Computed values

SevenNet-l3i5 (machine-learned potential) predicts that MgCdZn₂O₄ in P3m1, No. 156 has an E_form of -1.59 eV per atom.
MACE-MPA-0 (machine-learned potential) gives Sn₈C₇Ge in P3m1, No. 156 (remark: doubtful: it includes the strain energy of another functional's geometry) an E_form of 0.72 eV per atom.